{"compound": "tetragonal ordered ZnSe0.2S0.8", "space_group": "I-4m2", "system": "(001)-oriented surface, half a plane of Zn termination above Se, from the bulk band edges", "method": "r2SCAN", "ionization energy [eV]": 5.66}